Calculated properties

[r²SCAN] Ca3Co4Si4 (I-42m), Sb(Si), 1 out of 12: density of states within about 0.4 eV of the Fermi level = 0.516 states/eV per atom
[LDA] U2Co2Sn (P4/mbm), (1 0 0) slab, slab thickness = 7.2 Å: density of states within about 0.2 eV of the Fermi level = 2.218 states/eV per atom, spin polarisation near the Fermi level = 40.85 %, largest spin moment on one atom = 2.096 μB
[PBEsol] PdCuZnAl (P4mm): density of states within about 0.4 eV of the Fermi level = 0.273 states/eV per atom
[r²SCAN] Nb7Ru (I4/mmm), (100) surface, 4.6 Å film: surface energy = 2.39 J/m2
[r2SCAN+D4+SOC] BaCuBSe3 (C2/m), (0 0 1) slab, slab thickness = 7.1 Å (remark: doubtful: it includes the strain energy of another functional's geometry): surface energy = 0.25 J/m2
[HSE06] KCaSbI6 (P312), (11-20) surface, 3.9 Å film: electron affinity = 4.02 eV
[PBEsol] Li2O (Fm-3m), Mn substituting for Li, 1 in 32: substitution energy = 4.71 eV
[vdW-DF2] Na2AlScTeSe3 (C2/m) (remark: doubtful: it includes the strain energy of another functional's geometry): formation energy = -1.18 eV/atom
[HSE06] TiNbMo2Al12 (I4/mmm), Nb(Al)^{0} (next to 8 Al and 4 Mo), 32-atom supercell: density of states within about 0.4 eV of the Fermi level = 0.274 states/eV per atom
[PBEsol] Hf2Ni3Cu4 (C2/m): volume = 12.8 Å³/atom
[HSE06] AgAuPdSn (P3m1), (11-20) slab, slab thickness = 6.2 Å: calculated band gap = 0.00 eV
[PBEsol] YRhPdZn (F-43m), (1 1 0) slab, slab thickness = 6.8 Å (remark: doubtful): density of states within about 0.2 eV of the Fermi level = 0.490 states/eV per atom